First-principles data

CAM-B3LYP run on CsCl-type cesium iodide finished: calculated band-gap energy Eg (CAM-B3LYP) = 7.74 eV [observed: band gap 6.2 eV]